Computed values

The (101) face of Sc₃NiZn₂ (space group P4/mmm) (12.3 Å thick film) was studied in LDA (remark: doubtful: it includes the strain energy of another functional's geometry), where its surface energy per unit area equals 1.67 J/m^2.

The (110) surface of HgSb2 (space group I41/amd) (10.3 Å film) was studied in r2SCAN, where its surface energy per unit area equals 0.42 J/m^2.

The (010) face of Fe₂Co₂Al₇ (space group C2/m) (11.1 Å thick film) was studied in EAM (force field), where its surface energy per unit area equals 1.36 J/m^2.

Within HSE12s, the (0001) face of Au₂Ni₃Sn₂ (space group R3̄m) (13.5 Å thick film) (remark: doubtful: it includes the strain energy of another functional's geometry) is found to have a surface energy per unit area of 1.05 J/m^2.

Within r2SCAN+rVV10, the (010) face of La₃FeAu (space group C2/m) (3.8 Å thick film) (remark: doubtful: it includes the strain energy of another functional's geometry) is found to have a surface energy per unit area of 0.98 J/m^2.

The (101̄0) face of SrPd₂In (space group P6₃/mmc) (7.9 Å thick film) was studied in HSE06 (remark: doubtful: it includes the strain energy of another functional's geometry), where its surface energy per unit area equals 1.03 J/m^2.

Within PBEsol, the (112̄0) face of PdNiF₆ (space group R3̄) (9.8 Å thick film) is found to have a surface energy per unit area of 0.76 J/m^2.

Within PBEsol, the (112̄0) face of Hg₃ZnSe₂Te₂ (space group R3m) (11.0 Å thick film) is found to have a surface energy per unit area of 0.13 J/m^2.